Calculated properties

alpha-Al2O3 [R-3c], W on Al's site, net spin 1 μB at charge -2 and 0 μB at charge -3 by hybrid DFT (HSE06) (remark: one charge is never the lowest (negative U); a lower state was found; such energies were too low in their lab check) -> vertical photoionization energy for electron emission from charge state -3 2.34 eV, photon energy of vertical emission on hole capture at charge -3, if radiative 5.77 eV
bixbyite In2O3, V_In-N_O pair, In site in a shell of 6 O, mean radius 2.19 Å, charge states +3 and +2 with net moments of 1 μB and 0 μB respectively by DD-r²SCAN (remark: it has rearranged away from the named sites; one charge is never the lowest (negative U); the same atoms are lower as another defect; the host also self-traps holes; such values missed their lab check) -> vertical excitation energy from the VBM to the defect level, initial charge state +3 2.00 eV
monoclinic ZrO2 [P2_1/c], Ag_Zr defect, net spin moment: 0 μB for charge +1, 1 μB for charge 0 by HISS (remark: the same atoms are lower as another defect; the spin is unsure; one charge is never the lowest (negative U); the host also self-traps holes; such values missed their lab check) -> vertical excitation energy from the VBM to the defect level, initial charge state +1 3.51 eV
cubic Y2O3 [Ia-3], Fe on Y's site, on the Y site with 6 O neighbours at a mean 2.28 Å, net spin 4 μB at charge +1 and 5 μB at charge 0 by DFT (r2SCAN) (remark: the host also self-traps holes; such energies were too low in their lab check) -> vertical excitation energy from the VBM to the defect level, initial charge state +1 2.13 eV
monoclinic HfO2 [P2_1/c], H_i-V_Hf pair, M_tot = 0 μ_B at q = +1, M_tot = 1 μ_B at q = 0, metastable state at q = 0 by hybrid DFT (HSE06) (remark: a lower electronic state was found; the host also self-traps holes; such energies were too low in their lab check) -> vertical excitation energy from the VBM to the defect level, initial charge state +1 5.68 eV
rutile TiO2, Pt_Ti defect, net spin moment: 2 μB for charge +2, 1 μB for charge +1 by hybrid DFT (HSE06) (remark: the spin is unsure; depends on the cell's size; the host also self-traps holes; such energies were too low in their lab check) -> vertical excitation energy from the VBM to the defect level, initial charge state +2 1.48 eV
HfZrO4 [Pc], Mg on Hf's site next to a vacancy of O, on the O site with 2 Hf + 1 Zr neighbours at a mean 2.11 Å, net spin 0 μB at charge +2 and 1 μB at charge +1 by HISS (remark: a lower electronic state was found; one charge is never the lowest (negative U); the host also self-traps holes; such values missed their lab check) -> vertical excitation energy from the VBM to the defect level, initial charge state +2 6.28 eV
4H-SiC [P6_3mc], H_i-Si_C pair, hexagonal C site, spin moment 0 μB in charge state +1 and 1 μB in charge state 0, metastable in charge state +1 by HISS (remark: one charge is never the lowest (negative U); such values missed their lab check) -> vertical photoionization energy for electron emission from charge state 0 2.39 eV, photon energy of vertical emission on hole capture at charge 0, if radiative 1.29 eV
zinc-blende GaAs, V_As-S_As pair, net spin moment: 0 μB for charge 0, 1 μB for charge -1 by DD-r²SCAN (remark: the same atoms are lower as another defect; it has rearranged away from the named sites; such values missed their lab check) -> vertical photoionization energy for electron emission from charge state -1 1.06 eV, photon energy of vertical emission on hole capture at charge -1, if radiative 0.29 eV